Within r²SCAN+rVV10//rev-vdW-DF2, CH<sub>3</sub>CH<sub>2</sub>OH* dissociation to CH<sub>2</sub>CH<sub>2</sub>OH* + H* on O/Mo(110) with 10.7 O atoms/nm² (1.12 nm² cell) (remark: the same calculation in rev-vdW-DF2 missed its lab check on clean surfaces' barriers; the layer rearranges into a lower form than its reference; the layer has a lower arrangement that the search missed; the layer rearranges into a higher form than its reference, and a lower one may exist) is found to have a reverse activation barrier from the separately adsorbed products of 1.14 eV.
Within RPBE on r²SCAN geometries, amorphous Ti<sub>47</sub>N<sub>33</sub>O<sub>20</sub> with one added Hf atom (relaxed from the largest voids, mean over sites) (remark: the same calculation in r2SCAN missed its lab check; a learned potential made the glass; single hops understate the barrier to diffusion) is found to have a barrier of the easiest single hop of 1.52 eV and a solution energy at the easiest hop's saddle (against bulk Hf) of 1.27 eV.
Within r²SCAN, an ordered alloy with Sb on 1 of 8 N sites in aluminum nitride (space group #186) (wurtzite structure, neutral Al8N7Sb cell of symmetry P3m1, in shear on (10-10) along [-12-10], other stresses relaxed) is found to have a distance between the Al-N neighbours that the load stretches most (at 17.5% shear strain) of 2.189 Å, a distance between the Al-N neighbours that the load stretches most (at 19.2% shear strain) of 2.267 Å and a distance between the Al-N neighbours that the load stretches most (at 20.1% shear strain) of 2.332 Å.
The reaction SiH2Cl2(g) → SiHCl2* + H* (dissociative adsorption) at the two atoms of one dimer (bare Si and bare Si) on clean Si(001)-2×1 with +1.5% in-plane biaxial strain (2.44 nm² cell) was studied in RPBE//r²SCAN+rVV10 (remark: not checked against measurements), where its adsorption energy before reaction (negative if bound) equals 0.25 eV.
Within harmonic transition-state theory on RPBE//rev-vdW-DF2, the reaction HfCp2(NH)Cl* → HfCp2(NH)* + Cl* on Hf/N-terminated HfN(100) is found to have a log10 of the forward rate constant in s⁻¹ (200 °C) of 11.2, a log10 of the forward rate constant in s⁻¹ (300 °C) of 11.4 and a log10 of the forward rate constant in s⁻¹ (400 °C) of 11.6.
Within DD-r²SCAN, a pair made of carbon replacing oxygen and sulfur replacing oxygen (CO–SO) in alpha-quartz silicon dioxide (in its lowest form at each charge) (remark: not checked against measurements) is found to have a relaxation volume (charge +1, Fermi level at the valence band top) of 5.1 Å³ and a relaxation volume (charge +1, Fermi level at the conduction band bottom) of 25.7 Å³.
An interstitial ruthenium atom (Ru<sub>i</sub>) in zircon-type hafnium orthosilicate (in the lowest form on its migration path) was studied in GGA-PBEsol (remark: not checked against measurements), where its relaxation volume (charge +1, Fermi level at the valence band top) equals 8.6 Å³ and its relaxation volume (charge +1, Fermi level at the conduction band bottom) equals 12.2 Å³.
A C atom (in C4H10Al; bonded to 3 H and C; one of 2 alike) of reacted AlEt3 (split into C4H11AlO (with OH from the slab, with no bond to the surface) and C2H5 (on Si)) on Si<sub>0.5</sub>Ge<sub>0.5</sub>(100) with Si–OH and Ge–H on every dimer, alternating sides along the dimer row (coverage 0.82 per nm²) was studied in PBEsol ΔSCF on r²SCAN+rVV10 geometries (remark: not checked against measurements; one random arrangement of the alloy; other products may be lower), where its core-level C 1s binding-energy shift (relative to C bonded to 3 H and C in gaseous AlEt3) equals -1.00 eV.
Within HSE, a pair made of silicon replacing hafnium and an interstitial hydrogen atom (Si<sub>Hf</sub>–H<sub>i</sub>) in HZO (space group #7) (polar orthorhombic phase, Hf and Zr in alternate (001) planes, charge 0, spin 1/2, about C1 symmetry, nucleus: Hf with 7 O at 2.09 to 2.28 Å, 3.17 Å from the atom with the most spin) (remark: this charge is never the stable one; the isotropic part lacks core polarization) is found to have an isotropic ¹⁷⁷Hf hyperfine coupling a of 4.94 MHz and an axial ¹⁷⁷Hf hyperfine coupling b (A∥ = a + 2b) of 0.52 MHz.
Within PBE0-D3(BJ)//ωB97X-D3(BJ), the product complex of the gas-phase ligand exchange Ti(CH3)2Cp2 + AlCl3 → Ti(CH3)Cp2Cl + Al(CH3)Cl2 (singlet) (remark: not checked against measurements) is found to have an enthalpy at 298 K relative to the separated reactants of -147.7 kJ/mol.
Within PBEsol on rescaled r²SCAN geometries, O trapped at a vacancy of C in VC (space group Fm-3m) (remark: not checked against measurements; run without spin, though r2SCAN would give the crystal moments) is found to have a log10 of the vacancies per host atom needed to trap half of the O (100 °C) of -37.9, a log10 of the vacancies per host atom needed to trap half of the O (400 °C) of -20.7 and a log10 of the vacancies per host atom needed to trap half of the O (800 °C) of -12.8.
perovskite BaTiO3 with 4 La for Ba and 4 Sc for Ti in 8 formula units (one quasi-random cell, stress-free, space group Cc) was studied in r²SCAN+rVV10 (remark: not checked against measurements), where its mean bond length of Ba equals 2.837 Å, its shortest bond of Ba equals 2.619 Å, its effective coordination number of Ba equals 10.5, its largest displacement of Ba from its ideal site equals 0.06 Å, its mean bond length of La equals 2.640 Å and its shortest bond of La equals 2.404 Å.